DFT results

amorphous In-Ga-O with In:Ga = 1:1, Ga atom (bonded to 5 O at 1.84 to 2.20 Å), quenched sample no. 3, free of defects by r2SCAN with semicore states (remark: such values missed their lab check; a learned potential made the glass) => ⁷¹Ga quadrupolar coupling constant C_Q -19.4 MHz
clean W(100) surface, one impact of a neutral 8 eV He atom, normal incidence, impact parameters 1.21 and 1.58 Å to two top-layer W atoms, slab at 0 K, depth measured from the topmost host atom, positive inward by r2SCAN molecular dynamics (remark: one trajectory, not a mean) => distance between the projectile and the closest atom at time 24.3 fs 1.60 Å, distance between the projectile and the closest atom at time 28.8 fs 1.94 Å, distance between the projectile and the closest atom at time 32.7 fs 2.37 Å, distance between the projectile and the closest atom at time 36.3 fs 2.88 Å, distance between the projectile and the closest atom at time 43.4 fs 3.55 Å, distance between the projectile and the closest atom at time 47 fs 3.97 Å
gaseous W(OH)3⁻, triplet, anion of: trihydroxotungsten by r2SCAN-D4//ωB97X-D3(BJ) (remark: the singlet is spin-contaminated, so the true gap is probably about twice this) => S–T gap E_singlet − E_triplet (without ZPVE) 0.38 eV
alpha-Al2O3, interstitial Fe, charge +1, spin 3/2, about Ci symmetry, nucleus: Al with 6 O at 1.84 to 1.97 Å, 3.68 Å from the atom with the most spin, mean of 2 alike by PBEsol on HSE06 geometries (remark: the sign means little, as η is near 1) => quadrupole coupling constant CQ(²⁷Al) -2.24 MHz
Sr and Si co-doped wurtzite AlN (4.17% and 4.17% of cation sites, respectively), cell and ions relaxed to zero stress, single Al44Sr2Si2N48 SQS cell by r2SCAN+rVV10 => longitudinal wave velocity along the c axis at constant electric displacement 10.67 km/s
Ta on Mo's site in free-standing monolayer MoS2 (2H) under 4% biaxial tension by r2SCAN+rVV10 (remark: a lower bound, as the guest's own compounds aren't counted; not checked against measurements) => E^f(q = 0) at the Mo-rich limit, Ta chemical potential set by bulk bcc Ta -1.00 eV, E^f(q = 0) at the S-rich limit, Ta chemical potential set by bulk bcc Ta -3.63 eV
a free-standing (011) film of 12 cation layers cut from non-polar orthorhombic (Pbcn) ZrO2, indexed on a 5.0 × 5.6 × 5.2 Å cell, bare by r2SCAN+rVV10 (remark: not checked against measurements; the Pbcn crystal isn't quite a minimum; the film left that phase as it relaxed, and what it became depends on the search) => mean surface M–(μ_2-O) bond distance 2.01 Å, average net atomic charge (Bader) of surface oxygen with 2 cation neighbors -1.27 e, mean surface M–(μ_3-O) bond distance 2.13 Å, average net atomic charge (Bader) of surface oxygen with 3 cation neighbors -1.32 e
α-cristobalite SiO2(101) with 4.9 single silanols per nm², C atom (in C4H12NOSi; bonded to 3 H and O) of the adsorbed product of the step O-SiMe2(NMe2)* + N2O → O-SiMe(NMe2)(OMe)* + N2 (earlier: SiMe2(NMe2)2 binds at O-H and loses NMe2 as HNMe2), coverage 0.61 per nm² by PBEsol ΔSCF on r2SCAN+rVV10 geometries (remark: its lab check passed, but had no case like this; the product may have lower forms) => BE(C 1s) relative to E_vac of the surface prior to adsorption (single-line experimental calibration) 292.27 eV
rutile TiO2 in P42/mnm, vacancy of O, charge +1, spin 1/2, about Cs symmetry, nucleus: Ti with 5 O at 1.75 to 1.98 Å, 2.84 Å from the atom with the most spin by PBEsol on HSE06 geometries (remark: hardly checked against measurements for such a metal; the defect's images may have set the spin's place; much of the isotropic part may be the PAW potential's error; its structure isn't quite that of the measured centre; the orbital term is left out, and may be large) => isotropic hyperfine parameter a for ⁴⁷Ti -0.10 MHz
uncoated Cu2O(111) substrate, ordered monolayer of the carboxylic acid C13H23F3O2 (R-COOH → RCOO* + H*, R = 12,12,12-trifluorododecyl, H* on a surface anion), packing density 3.23 molecules/nm², 1 per supercell by rev-vdW-DF2 (remark: not checked against measurements; a non-stoichiometric surface may be more stable; protons moved, so the layer isn't quite the equation's product; includes a rearrangement of the surface) => per-molecule reaction energy ΔEr (from the uncoated surface and gaseous reactant, ΔEr < 0 favorable) -2.47 eV, grafting energy per unit area from the vapour onto the ungrafted surface (negative = favourable) -8.0 eV/nm²
hydrolytic cleavage of the Ge–O bond in a Ge(OH)3-OSi(OH)3 cluster representing the oxide of SiGe in water, microsolvated by 3 additional waters, in pure water, associative channel by LC-ωPBE-D3(BJ)/SMD//B3LYP-D4 (remark: this method missed its lab check; the vibrations don't confirm a saddle) => G_rel of the 4th TS (Ge–O bond-breaking step, 25 °C, separated reactants as reference) 43.7 kJ/mol
OH-terminated wurtzite ZnO(0001) (5.6 bridging OH nm⁻²), band of the rock of CH3 bonded to Si (the highest in wavenumber of 3 such; 3 modes per cell) at the reacting site after the step O-H* + SiMe3(NMe2) → O-SiMe3* + HNMe2, in-plane cell area of 1.1 nm² by rev-vdW-DF2 (remark: not checked against measurements; the slab has an unscreened polarization field; the product may have lower forms) => infrared band strength per cell for out-of-plane polarisation 3.6 km/mol